According to LAK with a full core hole on r2SCAN geometries, an O atom (neighbours Zn at 1.89 Å (which has 4 O), In at 2.12 Å (6 O), In at 2.13 Å (6 O)) in amorphous mixed oxide of indium, gallium and zinc in the atomic proportions 1:1:2 (defect-free, quenched sample 8, 1 eV broadening, energy scale calibrated to ZnO's measured peak) (remark: such values missed their lab check; a learned potential made the glass) has an onset of the O K-edge absorption (where the cross-section reaches 0.25 Mb) of 530.99 eV, a centroid of the O K-edge absorption (over 528 to 548 eV) of 538.54 eV, a peak energy of the O K-edge absorption (1st of 4 peaks) of 532.4 eV, a peak energy of the O K-edge absorption (2nd of 4 peaks) of 534.7 eV, a peak energy of the O K-edge absorption (3rd of 4 peaks) of 537.1 eV and a peak energy of the O K-edge absorption (4th of 4 peaks) of 544.2 eV.